Computed values

Compound & Space group & System & Method & Remark & Result \\
\hline
NiSi$_2$ & Fm$\bar{3}$m & (110) surface, 15.2 Å film & DFT (r2SCAN) & - & DOS within ~0.2 eV of E$_F$ 0.240 states/eV per atom \\
B2 CoFe & Pm$\bar{3}$m & Sn substituting for Fe (Sn$_{Fe}$), 1 in 16 & DFT (PBEsol) & doubtful & DOS within ~0.4 eV of E$_F$ 0.752 states/eV per atom; DOS spin polarization near E$_F$ -54.18 % \\
RbAsF$_6$ & R$\bar{3}$ & (11$\bar{2}$0) surface, 7.6 Å film & DFT (r2SCAN) & - & electron affinity χ 3.36 eV \\
InSb-I & - & Zn substituting for In (Zn$_{In}$), 1 in 16 & PBEsol+D3 & - & computed energy separation between the highest filled and lowest empty states 0.000 eV \\